DFT results

Within r2SCAN+rVV10, Zr2NbMoS8 [Imm2] is found to have a unit-cell edge length a of 3.415 Å, a lattice constant b of 24.63 Å and a lattice parameter c of 5.916 Å.

Within SCAN+rVV10, Pd6AlIn [Fm-3m] is found to have a computed electronic band gap of 0.0 eV.

Within BEEF-vdW, MnNi3Zn2 [P4/mmm] is found to have a N(E) within ~0.4 eV of E_F of 0.533 states/eV per atom, an electron spin polarization in an energy window around E_F of -13.08 % and a maximum site-projected spin moment of 3.460 μB.

Within DFT (r2SCAN), Ta2NbIn2Se6 [R32] is found to have a volume of 24 Å³/atom.